Simulation summary

crystal, system, method, remark, result
amorphous InGaZnO4 (cooled at 3 K/ps), "O atom (of a hydroxyl; neighbours Zn at 1.90 Å (which has 4 O), Zn at 1.95 Å (4 O), Zn at 2.03 Å (5 O); H at 1.032 Å; 1.03 Å from the defect) at interstitial H (charge +1; as a hydroxyl; nearest metals Zn at 2.3 Å, Zn at 2.4 Å, Zn at 2.5 Å, Ga at 2.6 Å and In at 2.9 Å)", HSE06 on r2SCAN geometries, "such values missed their lab check; a learned potential made the glass; includes a lasting rearrangement of the glass; the sign means little, as η is near 1", quadrupole coupling C_Q of ¹⁷O -3.01 MHz; field-gradient asymmetry η 0.90
amorphous In-Ga-Zn-O (In:Ga:Zn = 3:2:1), "O atom (bonded to 1 In and 2 Ga; 2.74 Å from the defect) at interstitial H (charge -1; as a hydroxyl; nearest metals In at 2.6 Å, In at 2.6 Å, Ga at 2.7 Å, In at 2.7 Å and Ga at 3.0 Å)", r²SCAN, "such values missed their lab check; a learned potential made the glass; it may ionize in a larger cell; metals trap two of the electrons, and in HSE06 such forms are almost never as stable as charge +1", quadrupole coupling C_Q of ¹⁷O 6.38 MHz; field-gradient asymmetry η 0.43
amorphous GaZnO_x (Ga/Zn = 1/2), "O atom (bonded to 1 Ga and 3 Zn at 1.84 to 2.14 Å), undefected host, quenched structure no. 7", r²SCAN, "such values missed their lab check; a learned potential made the glass; the sign means little, as η is near 1", quadrupole coupling C_Q of ¹⁷O 3.82 MHz; field-gradient asymmetry η 0.92
amorphous GaZnO_x (Ga/Zn = 5/1), "O atom (bonded to 2 Ga and 1 Zn; 3.08 Å from the defect) at interstitial H (charge -1; as H on metal; nearest metals Ga at 1.6 Å, Ga at 2.3 Å, Ga at 2.8 Å, Ga at 2.9 Å and Zn at 3.0 Å)", LAK on r2SCAN geometries, such values missed their lab check; a learned potential made the glass; usually not the lowest form at this charge, quadrupole coupling C_Q of ¹⁷O 6.07 MHz
amorphous In-Ga oxide (In:Ga = 1:5), "O atom (bonded to 1 In and 2 Ga; 1.65 Å from the defect) at an O vacancy (charge +2; the missing O was bonded to 3 Ga; nearest metals Ga at 1.6 Å, Ga at 2.0 Å, Ga at 2.1 Å, In at 2.9 Å and Ga at 3.6 Å)", LAK on r2SCAN geometries, such values missed their lab check; a learned potential made the glass, quadrupole coupling C_Q of ¹⁷O 5.23 MHz
amorphous In-Zn oxide (In:Zn = 2:1), "O atom (bonded to 3 In and 1 Zn; 3.81 Å from the defect) at an O vacancy holding two H (charge 0; as two H on metals; the missing O was bonded to 4 In; nearest metals In at 2.1 Å, In at 2.3 Å, In at 2.4 Å, In at 2.8 Å and Zn at 3.7 Å)", LAK on r2SCAN geometries, such values missed their lab check; a learned potential made the glass, quadrupole coupling C_Q of ¹⁷O 1.69 MHz
amorphous In-Ga-Zn-O (In:Ga:Zn = 3:1:1), "O atom (bonded to 1 In and 2 Ga; 3.02 Å from the defect) at an O vacancy (charge 0; the missing O was bonded to 3 In and 1 Zn; nearest metals In at 1.8 Å, In at 2.1 Å, Zn at 2.4 Å, In at 2.4 Å and Ga at 2.9 Å)", r²SCAN, such values missed their lab check; a learned potential made the glass, quadrupole coupling C_Q of ¹⁷O 4.79 MHz; field-gradient asymmetry η 0.44
amorphous InZnO_x (In/Zn = 1/3), "O atom (bonded to 1 In and 3 Zn; 3.51 Å from the defect) at two interstitial H from a split H2 (charge 0; as one H on metal and a hydroxyl; the metals nearest to either H are Zn at 1.6 Å, Zn at 2.3 Å, Zn at 2.4 Å, Zn at 2.4 Å and Zn at 2.6 Å)", r²SCAN, such values missed their lab check; a learned potential made the glass, quadrupole coupling C_Q of ¹⁷O -2.30 MHz; field-gradient asymmetry η 0.86
amorphous In-Ga-Zn-O (In:Ga:Zn = 2:3:1), "O atom (bonded to 3 Ga; 2.80 Å from the defect) at an O vacancy with one H 2.9 Å away (charge -1; as H on metal; the missing O was bonded to 1 In and 2 Ga; the metals nearest to the vacant site are Ga at 1.4 Å, Ga at 1.6 Å, In at 2.2 Å, Ga at 2.8 Å and Ga at 3.5 Å)", HSE06 on r2SCAN geometries, "such values missed their lab check; a learned potential made the glass; metals trap two of the electrons, and in HSE06 such forms are almost never as stable as charge +1", quadrupole coupling C_Q of ¹⁷O 5.62 MHz
amorphous form of Ga2O3, "O atom (bonded to 3 Ga at 1.89 to 2.14 Å), undefected host, quenched structure no. 5", HSE06 on r2SCAN geometries, such values missed their lab check; a learned potential made the glass, quadrupole coupling C_Q of ¹⁷O 4.95 MHz
amorphous InZnO_x (In/Zn = 5/1), "O atom (bonded to 2 In and 1 Zn at 1.93 to 2.11 Å), undefected host, quenched structure no. 3", HSE06 on r2SCAN geometries, such values missed their lab check; a learned potential made the glass, quadrupole coupling C_Q of ¹⁷O 3.90 MHz
amorphous InGaO_x (In/Ga = 1/1), "O atom (bonded to 3 In and 1 Ga; 3.42 Å from the defect) at interstitial H (charge -1; as a hydroxyl; nearest metals In at 2.4 Å, Ga at 2.4 Å, Ga at 2.5 Å, Ga at 2.8 Å and Ga at 3.1 Å)", LAK on r2SCAN geometries, "such values missed their lab check; a learned potential made the glass; it may ionize in a larger cell; metals trap two of the electrons, and in HSE06 such forms are almost never as stable as charge +1", quadrupole coupling C_Q of ¹⁷O 2.99 MHz